{"compound": "Nb8Pd", "space_group": "Fmmm, orthorhombic", "method": "r²SCAN", "mean density of states in a window of roughly ±0.2 eV centred on E_F [states/eV per atom]": 0.922, "Hill shear modulus [GPa]": 51.91, "VRH Young's modulus [GPa]": 142.2, "Poisson's ratio (Hill)": 0.370, "v_L (polycrystal) [km/s]": 5.318, "polycrystalline shear wave velocity [km/s]": 2.415}